Task: estimate the DFT (LDA) result for perovskite-type CaTiO3 in which neodymium replaces 2 of the calcium atoms and aluminum replaces 2 of the titanium atoms in 8 formula units (one quasi-random cell, stress-free, space group Pm, pseudocubic axes a ≤ b ≤ c) (remark: not checked against measurements; the perovskite cell's tilts and polarity may come from its cation order).
Answer: mean bond angle at the anions that join octahedra 155.5 degrees and largest deviation of a cell angle from 90° 0.8 degrees